Task: estimate the r2SCAN+U result for V₇Sb₃O₂₄ in P1.
Answer: bulk modulus 34 GPa

Task: estimate the r2SCAN+rVV10 result for Cs2MoS4 in Pnma.
Answer: bulk modulus 17 GPa